Task: estimate the r2SCAN+SOC result for the point defect Cd<sub>Pd</sub> (site 1 of 5) in Pd<sub>12</sub>CuIn<sub>3</sub> (#123) (1 in 24).
Answer: N(E) within ~0.4 eV of E<sub>F</sub> 0.665 states/eV per atom

Q: What does MS-B86bl give for the point defect Ga<sub>Si</sub> in Zn<sub>2</sub>SnSiN<sub>4</sub> (#31) (1 in 4) (remark: doubtful: it includes the strain energy of another functional's geometry)?
A: The substitution energy is 3.60 eV.

Task: estimate the r2SCAN result for the (010) surface of Ti3Ir2NiIn2Al (Amm2) (12.6 Å film).
Answer: electron work function 4.39 eV

Q: What does r2SCAN give for the YNi<sub>4</sub>Sb<sub>2</sub> (100) surface (#136) (11.1 Å film) (remark: doubtful: the cells may differ in a second way, such as a distortion that only some of them made, so their differences needn't come from the stated change)?
A: The specific surface energy is 1.19 J m⁻².

Q: What does r2SCAN+rVV10 give for a neutral Ag vacancy in AuAg (P-3m1) (36-atom cell, Au-rich) (remark: doubtful: it includes the strain energy of another functional's geometry)?
A: The formation enthalpy is 0.87 eV.

Q: What does PBEsol give for Ca2Mg10AlGa3 (C2) (remark: doubtful: the cell and its end members may not have kept one structure)?
A: The excess enthalpy over a mechanical mixture of Immm CaMg<sub>5</sub>Ga<sub>2</sub> and Immm CaMg<sub>5</sub>Al<sub>2</sub> is 5.008 meV atom⁻¹.

Task: estimate the LDA result for the point defect Pt<sub>Ru</sub> in TaRuCoZn (#216) (1 in 8) (remark: doubtful: it includes the strain energy of another functional's geometry).
Answer: substitution energy -0.13 eV

Task: estimate the PBEsol result for the point defect Na<sub>Ni</sub> in L12 Ni<sub>3</sub>Sn (#221) (1 in 24).
Answer: N(E) within ~0.4 eV of E<sub>F</sub> 0.705 states/eV per atom

Q: What does r2SCAN+SOC give for the neutral point defect Rh<sub>In</sub> in LaRhIn (#157) (27-atom cell)?
A: The N(E) within ~0.4 eV of E<sub>F</sub> is 0.694 states/eV per atom.

Task: estimate the BLYP result for the neutral point defect V<sub>Cu</sub> in YScCu (#129) (24-atom cell).
Answer: N(E) within ~0.4 eV of E<sub>F</sub> 1.176 states/eV per atom

Q: What does PBEsol+D3(BJ) give for Au<sub>8</sub>Al (#139)?
A: The N(E) within ~0.4 eV of E<sub>F</sub> is 0.295 states/eV per atom.

Q: What does rVV10 give for HfZrTi<sub>2</sub>S<sub>8</sub> (#12) (remark: doubtful: the gap is so narrow that the bands may be inverted)?
A: The conduction-band effective mass is 0.57 m_e.

Task: estimate the r2SCAN+SOC result for Ir3Ge (I4/mcm).
Answer: N(E) within ~0.2 eV of E<sub>F</sub> 0.560 states/eV per atom

Task: estimate the PET-OMAD-S (machine-learned potential) result for the neutral point defect V<sub>Ir</sub> (next to 12 Ir) in Ir<sub>7</sub>Pt (#225) (32-atom cell, Ir-rich).
Answer: formation enthalpy 2.06 eV

Task: estimate the r2SCAN result for Y substituting for Sr in SrZnSb2 (P4/nmm) (1 in 8).
Answer: length of lattice vector a 4.407 Å, c-axis lattice parameter 11.34 Å, average bond length at the dopant site (12 nearest neighbors) 3.496 Å and relative change in mean atomic volume -1.702 %

Task: estimate the MACE-MPA-0 (machine-learned potential) result for Ti<sub>2</sub>Co<sub>3</sub>Ir (#31) (remark: doubtful: it relaxed to a cell whose proportions differ from the given one's by over 8%).
Answer: compression modulus 205 GPa

Q: What does LDA give for the point defect Se<sub>S</sub> (4-fold site) in TiVS<sub>3</sub> (#11) (1 in 18)?
A: The N(E) within ~0.4 eV of E<sub>F</sub> is 0.666 states/eV per atom.

Q: What does HSE06 give for a sheet of NiCuS<sub>4</sub>?
A: The electron work function is 5.26 eV.

Q: What does PET-OMat-S (machine-learned potential) give for the neutral point defect V<sub>Cs</sub> in Cs<sub>2</sub>OsCl<sub>6</sub> (#225) (36-atom cell, from the pure elements)?
A: The formation enthalpy is 3.64 eV.

Q: What does rVV10 give for the point defect Hf<sub>Zr</sub> in ZrTi<sub>2</sub>N<sub>3</sub> (#164) (1 in 8)?
A: The N(E) within ~0.4 eV of E<sub>F</sub> is 0.402 states/eV per atom.

Q: What does HSE06 give for the NaCa<sub>3</sub>Bi<sub>2</sub>H (100) surface (#71) (4.6 Å film)?
A: The calculated E<sub>g</sub> (direct) is 1.407 eV.

Q: What does PET-OMAD-S (machine-learned potential) give for Hf<sub>4</sub>Zr<sub>3</sub>Ti<sub>3</sub>CuRh (#160)?
A: The highest Γ-point phonon frequency of the simulation cell is 294.3 cm^-1.

Task: estimate the SOGGA result for the neutral point defect Pd<sub>Mg</sub> (next to 7 Mg and 7 Pd) in Mg<sub>4</sub>Pd<sub>3</sub> (#148) (28-atom cell, Mg-rich).
Answer: formation enthalpy 1.73 eV

Q: What does SevenNet-l3i5 (machine-learned potential) give for the FeAuZn (101) surface (#129) (11.3 Å film)?
A: The specific surface energy is 1.17 J m⁻².

Q: What does r2SCAN give for HfNi<sub>4</sub>P<sub>2</sub> (#136)?
A: The N(E) within ~0.4 eV of E<sub>F</sub> is 0.650 states/eV per atom.

Task: estimate the HSE06 result for the (0001) surface of MgGa2 (P63/mmc) (3.4 Å film) (remark: doubtful: it includes the strain energy of another functional's geometry).
Answer: specific surface energy 1.52 J m⁻²

Task: estimate the PBEsol+DMFT result for the point defect Te<sub>Se</sub> in FeRhSe<sub>2</sub> (#115) (6.25% Te).
Answer: long-time d-shell moment in the paramagnet (maximum over sites) 1.263 μ_B and largest instantaneous d-shell moment m<sub>inst</sub> 2.273 μ_B

Task: estimate the r2SCAN+D3(BJ) result for a sheet of Nb2Sn3S10 (C2/m) (1 layer).
Answer: E<sub>vac</sub> − E<sub>CBM</sub> 5.68 eV

Q: What does mBEEF give for the (010) surface of Cd2HgTe3 (Cc) (20.7 Å film)?
A: The calculated energy band gap is 0.90 eV.

Task: estimate the PBEsol result for Ga substituting for Al in AgCuAl2S4 (I-42m) (1 in 8).
Answer: calculated largest spacing between adjacent energy levels near the Fermi level 1.080 eV and calculated gap between the highest occupied and lowest unoccupied levels 1.080 eV

Q: What does MS-B86bl give for the (110) surface of Na2LiRhH6 (Fm-3m) (5.1 Å film) (remark: doubtful: the run may have ended in a false, metastable or unconverged electronic or spin state)?
A: The E<sub>vac</sub> − E<sub>CBM</sub> is 2.37 eV.

Task: estimate the BEEF-vdW result for the ordered ZrSb<sub>0.5</sub>P<sub>0.5</sub> (11-20) surface (#194) (7.6 Å film).
Answer: N(E) within ~0.2 eV of E<sub>F</sub> 0.599 states/eV per atom